Calculated properties

r²SCAN run on hexagonal GaN, Tc incorporated on the Ga sublattice, ground-state configuration in each charge state (remark: not checked against measurements) finished: ΔV_rel (q = +2, EF = EV) = 5.3 Å^3, ΔV_rel (q = +2, EF = EC) = 16.7 Å^3, slope of defect formation energy vs. (001) biaxial tensile strain, charge state +2, Fermi level at VBM = -177 meV/%, first derivative of the defect formation energy with respect to tensile strain, [100] uniaxial stress, q = +2, Fermi level pinned at the top of the valence band = -60 meV/%
r²SCAN run on monoclinic HfO2 [P21/c], Ti on Hf's site, in its lowest form at each charge (remark: not checked against measurements) finished: ΔV_rel (q = -1, EF = EV) = -0.8 Å^3, ΔV_rel (q = -1, EF = EC) = -1.7 Å^3
HSE run on C [Fd-3m], H in an interstitial position next to substitutional Si, ground-state configuration in each charge state finished: ΔV_rel (q = +1, EF = EV) = 12.7 Å^3, ΔV_rel (q = +1, EF = EC) = 13.6 Å^3, lower bound over defect orientations of the formation energy change per unit tensile biaxial strain in the (001) plane, charge +1, Fermi level at VBM = -658 meV/%, maximum dE_f/dε over defect orientations for biaxial tensile strain in the (001) plane, q = +1, EF at the VBM = -655 meV/%, dE_f/dε for uniaxial stress ∥ [110] (ε > 0 in tension, q = +1, EF = E_VBM, min. over orientations) = -388 meV/%, strain coefficient of the formation energy (tension positive) for uniaxial loading along [110] with free lateral relaxation, most positive over orientations, charge +1, Fermi level at EV = -260 meV/%
HSE run on Cu2O [Pn-3m], H in an interstitial position next to Cl incorporated on the O sublattice, ground-state configuration in each charge state (remark: not checked against measurements) finished: ΔV_rel (q = +1, EF = EV) = 11.0 Å^3, ΔV_rel (q = +1, EF = EC) = 14.9 Å^3
r²SCAN run on c-BAs, O in an interstitial position, in the lowest-energy configuration along its migration path (remark: not checked against measurements) finished: Ω_rel at q = 0 = 12.5 Å^3
DD-r²SCAN run on zinc-blende AlAs, Co incorporated on the Al sublattice, ground-state configuration in each charge state (remark: not checked against measurements) finished: ΔV_rel (q = -1, EF = EV) = -0.7 Å^3, ΔV_rel (q = -1, EF = EC) = 2.2 Å^3, slope of defect formation energy vs. (001) biaxial tensile strain, charge state -1, Fermi level at VBM = 4 meV/%, first derivative of the defect formation energy with respect to tensile strain, [110] uniaxial stress, q = -1, Fermi level pinned at the top of the valence band = 2 meV/%
DD-r²SCAN run on alpha-Al2O3 [R-3c], Mo on Al's site, in its lowest form at each charge (remark: not checked against measurements) finished: ΔV_rel (q = -1, EF = EV) = 11.0 Å^3, ΔV_rel (q = -1, EF = EC) = 3.0 Å^3
r²SCAN run on TiSi2 [Fddd], F_i diffusion, at the highest-energy saddle point for 3D diffusion, F coordinated by 1 Si and 1 Ti (remark: rough, from a coarse k-mesh) finished: V_rel = 14.8 Å^3
r²SCAN run on RuAl [Pm-3m], S incorporated on the Al sublattice finished: defect relaxation volume (216-site supercell) = -2.4 Å^3, shortest defect–Ru distance = 2.47 Å, Bader net charge of the sulfur atom forming the defect = -0.60 e
r²SCAN run on 4H-SiC, Hg incorporated on the Si sublattice, ground-state configuration in each charge state (remark: not checked against measurements) finished: ΔV_rel (q = -2, EF = EV) = 12.3 Å^3, ΔV_rel (q = -2, EF = EC) = 11.6 Å^3, slope of defect formation energy vs. (001) biaxial tensile strain, charge state -2, Fermi level at VBM = -246 meV/%, first derivative of the defect formation energy with respect to tensile strain, [100] uniaxial stress, q = -2, Fermi level pinned at the top of the valence band = -99 meV/%
HSEsol run on low quartz (SiO2), O interstitial next to H in an interstitial position, ground-state configuration in each charge state (remark: not checked against measurements) finished: ΔV_rel (q = +1, EF = EV) = 10.7 Å^3, ΔV_rel (q = +1, EF = EC) = 27.3 Å^3, slope of defect formation energy vs. (001) biaxial tensile strain, charge state +1, Fermi level at VBM = -37 meV/%, dE_f/dε for uniaxial stress ∥ [100] (ε > 0 in tension, q = +1, EF = E_VBM, min. over orientations) = -24 meV/%, strain coefficient of the formation energy (tension positive) for uniaxial loading along [100] with free lateral relaxation, most positive over orientations, charge +1, Fermi level at EV = -3 meV/%
r²SCAN run on W [Im-3m], substitutional Ge (remark: the same calculation in PBEsol missed its lab check) finished: V_rel = -1.4 Å^3, slope of the defect formation energy versus biaxial strain in the (110) plane (tensile positive) = 33 meV/%, slope of defect formation energy vs. axial tensile strain, uniaxial stress in the [100] direction = 13 meV/%